According to DFT-r2SCAN, TiVIr2 (Cmcm) has a heat of formation of -0.8 eV atom⁻¹.
At the r2SCAN+rVV10 level, K₂AtCl (R3̄m, #166) shows a heat of formation of -1.9 eV atom⁻¹.
At the r2SCAN+U level, CuMg₃₀NiO₃₂ (P4/mmm, #123) shows a heat of formation of -2.9 eV atom⁻¹.
At the r2SCAN+rVV10 level, Fr₂NaSbCl₆ (Fm3̄m, #225) shows a heat of formation of -1.8 eV atom⁻¹.